First-principles data

crystal	space group	system	functional	remark	electron effective mass m* [mₑ]
Na2HgO2	I4/mmm	-3% biaxial strain in the (001) plane	PBE+D3(BJ)	doubtful	0.62
δ-HAlO₂	Pmn2₁	-	GGA-PBEsol	-	0.39